DFT results

| Crystal | Space group | System | Theory | Calculated band gap [eV] |
|---|---|---|---|---|
| Zr2S | Cmcm | - | HISS | 0.00 |
| Ga4AlP5 | R3m | (11-20) surface, 5.8 Å film | PBEsol | 0.33 |